DFT (r2SCAN) run on Ta4Co4AlGe3 (P-43m) finished: shear modulus = 90 GPa, Young's modulus = 235 GPa
Boltzmann transport with scattering in proportion to the density of states (r2SCAN's bands fitted to HSE06's, with spin-orbit coupling) run on AlSi6As (P3m1) finished: Seebeck coefficient without doping at 300 K, with scattering in proportion to the density of states = -146 μV/K, Seebeck coefficient with 10²⁰ electrons per cm³ at 300 K, with scattering in proportion to the density of states = -122 μV/K, Seebeck coefficient with 10²⁰ holes per cm³ at 300 K, with scattering in proportion to the density of states = 88 μV/K